Computed values

| formula | symmetry | case | functional | remark | result |
|---|---|---|---|---|---|
| gallium zinc oxide (amorphous, 1 Ga per 1 Zn) | - | Ga atom (neighbours O at 1.82, 1.93 and 1.94 Å; H at 1.54 Å; nearest metal Zn at 3.09 Å; 1.54 Å from the defect) at an O vacancy holding one H (charge +1; as H on metal; the missing O was bonded to 2 Ga and 1 Zn; nearest metals Ga at 1.8 Å, Ga at 2.7 Å, Zn at 3.0 Å, Zn at 3.5 Å and Ga at 3.6 Å) | HSE06 ΔSCF on r2SCAN geometries | not checked against measurements; a learned potential made the glass; without the cell's charged background, about 0.2 eV higher per unit of positive charge | core-level Ga 2p binding-energy shift (relative to its element's mean in the defect-free film) 0.44 eV |
| amorphous TiSi2O6 | - | reaction Si-O + H2O → Si-OH + H-O of one molecule with one Si-O bond, at one 1.66 Å bond picked for a low transition state, with the attacked Si bonded to 4 O, and the leaving O to 1 Si and 1 Ti at an angle of 142° to the bond, at the transition state | r2SCAN+rVV10 | a learned potential made the glass; other bonds change too | Bader charge of the attacked Si 3.25 e; Bader charge of the leaving O -1.07 e; Bader charge of the molecule's O -1.46 e; Bader charge of the transferred H 0.72 e |
| gas-phase protolysis RuCp2 + HBr → RuCpBr + CpH | - | - | ωB97M-V//ωB97X-D3(BJ) | this method missed its lab check on transition metals' reaction enthalpies | reaction enthalpy at 298 K 181.5 kJ/mol; Gibbs energy of reaction at 100 °C and 1 bar 151.9 kJ/mol; Gibbs energy of reaction at 200 °C and 1 bar 144.6 kJ/mol; Gibbs energy of reaction at 300 °C and 1 bar 137.5 kJ/mol; Gibbs energy of reaction at 400 °C and 1 bar 130.7 kJ/mol |
| a bilayer of GaSe-type Ga2SSe (Se-Ga-Ga-S from the bottom) on HfS2 in AbC CbbC stacking | - | sites lettered from the bottom, anions in capitals, strained to a common lattice | rev-vdW-DF2 | not checked against measurements | electrostatic potential step (vacuum above minus below) -111.9 mV |
| gas-phase abstraction reaction of F atoms with GeH$_4$ to give GeH$_3$ and HF | - | - | r2SCAN-D4//ωB97X-D3(BJ) | - | reaction enthalpy at 298 K -208.7 kJ/mol |
| cubic diamond (C) | - | Si–H defect pair (Si$_{C}$–H$_{i}$), M$_{tot}$ = 1 μ_B at q = 0, M$_{tot}$ = 0 μ_B at q = -1, metastable state at q = -1 | HISS | the pair isn't bound at some charges; such values missed their lab check | vertical emission energy if radiative (electron capture at charge 0) 1.55 eV; vertical photoionization energy (electron release from charge -1) 1.91 eV; vertical emission energy if radiative (hole capture at charge -1) 4.11 eV; vertical photoionization energy (hole release from charge 0) 4.47 eV |
| polar orthorhombic (Pca21) Hf0.5Zr0.5O2 with Si on 3.12% of the cation sites and Ce on 3.12% of the cation sites | - | stress-free, one quasi-random Hf15Zr15SiCeO64 cell, lowest unconstrained path found for polarization reversal in 32 formula units | LDA | not checked against measurements | switching barrier 18.5 meV per formula unit |
| TiC | Fm$\bar{3}$m | F diffusing interstitially, ground state F on a C site with the C atom pushed out, 1 bar each of HF and H$_2$, dilute limit, no compound formation | r2SCAN+rVV10 + harmonic transition-state theory on rescaled r2SCAN geometries and vibrations | not checked against measurements; one saddle of the network is mostly a move of host atoms, with an assumed prefactor; a lower path may have been missed | log10 of the permeability in atoms/(m s) (100 °C) -70.9; log10 of the permeability in atoms/(m s) (400 °C) -31.3; log10 of the permeability in atoms/(m s) (800 °C) -12.5 |
| o-HfO$_2$ | Pca2$_1$ | Ti–Zr defect pair (TiHf–ZrHf), charge state +1, total spin 1/2, approximate point group C1 | PBEsol on HSE06 geometries | a lower, rearranged state exists; the electron may be partly the host's own | net spin on all the Hf atoms -0.02 electrons; net spin on all the O atoms 1.04 electrons; net spin on all the Ti atoms -0.02 electrons; net spin on all the Zr atoms 0.00 electrons |
| Si2N2O | Cmc21 | Al on Si's site next to F on O's site, charge -1, spin 1/2, about C1 symmetry, nucleus: Si with 3 N at 1.75 to 1.78 Å and 1 F at 1.93 Å, with the most spin | HSE06 | this charge is never the stable one; the isotropic part lacks core polarization | isotropic ²⁹Si hyperfine coupling a -677 MHz; axial ²⁹Si hyperfine coupling b (A∥ = a + 2b) -41.1 MHz |
| SiH$_3$SiH$_2$SiH$_2$ adsorbate on the Si-terminated (011) surface of IrSi (axis setting b < a < c) precovered with 5.1 F atoms per nm² | - | slab area 1.57 × 10⁻¹⁴ cm² per cell | rev-vdW-DF2 | this method missed its lab check on clean surfaces | formation energy (against SiH4(g) and H2(g)) -1.59 eV |
| dissociation of adsorbed CH$_3$C(CH$_2$)NH$_2$ into CH$_2$C(CH$_2$)NH$_2$* and H* on Al-terminated NiAl(100) | - | - | harmonic transition-state theory on RPBE//rev-vdW-DF2 | a much lower path may exist | log10 of the forward rate constant in s⁻¹ (200 °C) 1.0; log10 of the forward rate constant in s⁻¹ (300 °C) 3.2; log10 of the forward rate constant in s⁻¹ (400 °C) 4.7; log10 of the backward rate constant in s⁻¹ (300 °C, per site at unit coverages) 2.5; log10 of the reaction probability per collision from the gas (300 °C) -2.1 |
| InGaZnO4 | P2/m | Sn on In's site next to interstitial O, with its cations ordered, on the In site with 6 O neighbours at a mean 2.19 Å, net spin 1 μB at charge 0 and 0 μB at charge -1 | HSE06 | one charge is never the lowest (negative U); it has rearranged away from the named sites; the pair isn't bound at some charges; such energies were too low in their lab check | vertical photoionization energy (electron release from charge -1) 2.00 eV; vertical emission energy if radiative (hole capture at charge -1) 1.02 eV |
| P on Si's site near the interface of nitrided SiO2 on the polar faces of 4H-SiC | - | 3.3 Å into 4H-SiC from interface 1, Si face (0001) of 4H-SiC against nitrided SiO$_2$ | r2SCAN | one site in one model; a metastable level in HSE06; the same calculation in HSE06 missed its lab check | transition level above valence band of 4H-SiC (+1/0) 2.59 eV; transition level above valence band of 4H-SiC (0/-1) 2.55 eV |
| AlInP$_2$ | P$\bar{4}$m2 | Au interstitial (Au$_{i}$) | HSE06 | a lower state may be missing; spin-orbit coupling matters here, and is left out; less sure for a partly filled d or f shell; a charge may not be stable; this method missed its lab check | transition level above valence band (+1/0) 1.65 eV; transition level below conduction band (+1/0) 0.62 eV; transition level above valence band (0/-1) 1.72 eV; transition level below conduction band (0/-1) 0.55 eV |
| TiSi | Pnma | Mo-on-Si substitution (MoSi) | RPBE on r2SCAN geometries | not checked against measurements | solution energy (against bulk Mo and bulk Si) 2.72 eV |
| Ga on Ta's site in amorphous TaC | - | mean over sites | r2SCAN | not checked against measurements; a learned potential made the glass; some hops end in hardly any well; some hops differ from the host atom's; other atoms move most in some hops; some hops don't start from their lowest state; only 2 sites gave a value; sites were chosen for an easy hop of the host's atom | activation energy of the vacancy hop relative to Ta's own (barrier difference less binding) -1.72 eV |
| AlGa$_3$P$_4$ | P$\bar{4}$3m | Ag-on-Al substitution (AgAl), atomically ordered alloy | r2SCAN | - | Bader charge of the Ag atom (defect charge +1) 0.21 e; Bader charge of the Ag atom (defect charge -2) 0.09 e |
| rhenium interstitial embedded in the layer of an unsupported 2H-WSe$_2$ monolayer | - | - | HSE06 | the same atoms are lower as another defect; its charges may be different centres; such values missed their lab check | transition level above valence band (+2/+1) -0.27 eV; transition level below conduction band (+2/+1) 2.34 eV; transition level relative to the vacuum level (+2/+1) -5.74 eV; transition level above valence band (+1/0) 0.78 eV; transition level below conduction band (+1/0) 1.30 eV; transition level relative to the vacuum level (+1/0) -4.70 eV |
| amorphous In-Zn oxide (In:Zn = 2:1) | - | O atom (bonded to 3 In and 1 Zn; 3.98 Å from the defect) at interstitial H (charge -1; as H on metal; nearest metals In at 1.9 Å, In at 2.0 Å, Zn at 2.9 Å, In at 3.1 Å and In at 3.1 Å) | HSE06 on r2SCAN geometries | such values missed their lab check; a learned potential made the glass; usually not the lowest form at this charge | quadrupole coupling C_Q of ¹⁷O -2.66 MHz |
| gas-phase ligand exchange Rh(MeCp)(chd) + Al(CH3)3 → Rh(CH3)(chd) + Al(MeCp)(CH3)2 | - | chd: 1,3-cyclohexadiene | transition-state theory with Eckart tunneling on PBE0-D3(BJ)//ωB97X-D3(BJ) | not checked against measurements; in ωB97M-V at 300 °C it's limited by the products' separation, so only an upper bound | log10 of the rate constant in cm³ molecule⁻¹ s⁻¹ (100 °C, high-pressure limit) -34.0; log10 of the rate constant in cm³ molecule⁻¹ s⁻¹ (200 °C, high-pressure limit) -28.5; log10 of the rate constant in cm³ molecule⁻¹ s⁻¹ (300 °C, high-pressure limit) -24.9; log10 of the rate constant in cm³ molecule⁻¹ s⁻¹ (400 °C, high-pressure limit) -22.4 |
| gas-phase reaction MoCp2 + cyclo[NHSiH2NHSiH2] → MoH(cyclo[NSiH2NHSiH2])Cp2 | - | second reactant: a molecular model of a silazane ring of two Si; surface modeled: silicon nitride | ωB97X-D3(BJ) | - | Hirshfeld charge on the Mo in the first reactant 0.36 e |
| reaction Ti(cyclo[CCHCHCHCH])(CH3)2(Cp)* → Ti(CH3)2(Cp)* + cyclo[CCHCHCHCH]* on Si/Ti-terminated C54-TiSi2(131) (axes a < b < c) | - | - | rev-vdW-DF2 | this method missed its lab check; an adsorbate's ring lies on the surface, and has nearly left its metal | activation barrier from the adsorbed reactant 0.96 eV |
| Mg on S's site in free-standing monolayer 2H-MoS2 | - | - | r2SCAN+rVV10 | such values missed their lab check | transition level above valence band (+2/+1) -0.57 eV; transition level below conduction band (+2/+1) 2.34 eV; transition level relative to the vacuum level (+2/+1) -6.73 eV; transition level above valence band (+1/0) 0.44 eV; transition level below conduction band (+1/0) 1.32 eV; transition level relative to the vacuum level (+1/0) -5.72 eV |